CoNi3Si8 (space group Cmmm), +1.5% uniaxial strain along [001]; MACE-MPA-0 (machine-learned potential); mean atomic volume: 13.3 Å^3/atom
Cu3CSe (space group Pmmm); SevenNet-l3i5 (machine-learned potential); G_VRH: 27.07 GPa; VRH Young's modulus: 73.85 GPa
beta-silicon nitride, +2.25% biaxial strain in the (0001) plane; HSE06@PBE; theoretical band gap: 5.68 eV [experiment: unstrained Si3N4 (amorphous): band gap 5.0 eV (298 K)]
ZnHgSeTe (space group P3m1); Stillinger-Weber (force field); mean atomic volume: 28.2 Å^3/atom